With DFT (r2SCAN), we obtain for BaSr<sub>2</sub>Al<sub>9</sub> [R-3m] a quadrupole coupling size (Sr) of 4.20 MHz and a highest NQR line (Sr) of 0.699 MHz.
With DFT (r2SCAN), we obtain for SrCuAu<sub>11</sub> [C2/m] a quadrupole coupling size (Cu) of 15.8 MHz and a highest NQR line (Cu) of 8.64 MHz.
Calculations on BaBi<sub>2</sub>Nb<sub>2</sub>O<sub>9</sub> [I4/mmm] with DFT (r2SCAN) yield a quadrupole coupling size (Bi) of 189 MHz, a highest NQR line (Bi) of 31.5 MHz, a field gradient Vzz (Nb) of 1.24 ×10²¹ V/m², a field gradient's asymmetry (Nb) of 0.00, a quadrupole coupling size (Nb) of 9.63 MHz and a highest NQR line (Nb) of 1.60 MHz.
Calculations on C<sub>13</sub>H<sub>11</sub>BrO<sub>2</sub>S [P-1] with r2SCAN+rVV10 yield a quadrupole coupling size (Br) of 548 MHz and a highest NQR line (Br) of 275 MHz.
Calculations on tetragonal LaOCl [P4/nmm] with DFT (r2SCAN) yield a quadrupole coupling size (O) of 0.105 MHz, a highest NQR line (O) of 0.031 MHz, a field gradient Vzz (Cl) of -0.64 ×10²¹ V/m², a field gradient's asymmetry (Cl) of 0.00, a quadrupole coupling size (Cl) of 1.26 MHz and a highest NQR line (Cl) of 0.632 MHz.
With r2SCAN+rVV10, we obtain for VTcSe<sub>4</sub> [Cm] a quadrupole coupling size (Tc) of 35.1 MHz and a highest NQR line (Tc) of 5.49 MHz.
With DFT (r2SCAN), we obtain for CuV<sub>2</sub>O<sub>6</sub> [P-1] a quadrupole coupling size (V) of 2.60 MHz and a highest NQR line (V) of 0.537 MHz.
Calculations on Y2Fe5Ni3B2 [P6mm] with DFT (r2SCAN) yield a quadrupole coupling size (B) of 0.265 MHz and a highest NQR line (B) of 0.133 MHz.
Calculations on CaNi<sub>2</sub>SiAs [I4mm] with DFT (r2SCAN) yield a quadrupole coupling size (Ni) of 4.18 MHz, a highest NQR line (Ni) of 2.15 MHz, a field gradient Vzz (Si) of 3.99 ×10²¹ V/m², a field gradient's asymmetry (Si) of 0.00, a field gradient Vzz (As) of 9.99 ×10²¹ V/m² and a field gradient's asymmetry (As) of 0.00.
Calculations on Ce<sub>2</sub>NiPdGe<sub>4</sub> [Amm2] with DFT (r2SCAN) yield a quadrupole coupling size (Pd) of 34.3 MHz and a highest NQR line (Pd) of 10.2 MHz.
With r2SCAN+rVV10, we obtain for Cs<sub>6</sub>H<sub>2</sub>BrF<sub>3</sub> [C2/m] a quadrupole coupling size (Br) of 8.01 MHz and a highest NQR line (Br) of 4.29 MHz.
Calculations on ScSr2TeO6 [R-3] with DFT (r2SCAN) yield a quadrupole coupling size (O) of 4.89 MHz and a highest NQR line (O) of 1.46 MHz.
Calculations on Be<sub>3</sub>Mn<sub>4</sub>Si<sub>3</sub>O<sub>12</sub>Se [P-43n] with r2SCAN+U yield a quadrupole coupling size (O) of 2.93 MHz, a highest NQR line (O) of 0.781 MHz, a field gradient Vzz (Se) of 0.096 ×10²¹ V/m² and a field gradient's asymmetry (Se) of 0.04.
With DFT (r2SCAN), we obtain for ZrMo<sub>2</sub>O<sub>8</sub> [P-3m1] a quadrupole coupling size (Mo) of 0.331 MHz and a highest NQR line (Mo) of 0.099 MHz.
With DFT (r2SCAN), we obtain for RhInGe [P-62m] a quadrupole coupling size (Ge) of 12.1 MHz and a highest NQR line (Ge) of 1.98 MHz.
With DFT (r2SCAN), we obtain for the cerium ruthenium boride CeRuB2 [Pnma] a quadrupole coupling size (B) of 0.349 MHz and a highest NQR line (B) of 0.195 MHz.